Calculated properties

Formula	Symmetry	Theory	Remark	Result
rhombohedral CsClI₆	R3̄m	DFT (r2SCAN)	-	electron band mass 0.38 m0
K2Na2ThS4	C2/m	r2SCAN+D4+SOC	doubtful	electron band mass 1.11 m0
rhombohedral Ga₄InP₂As₃	R3m	hybrid DFT (HSE06)	-	theoretical direct band gap 1.376 eV
tetragonal ZnSrBa₂	P4/mmm	WC	-	theoretical bandgap 0.00 eV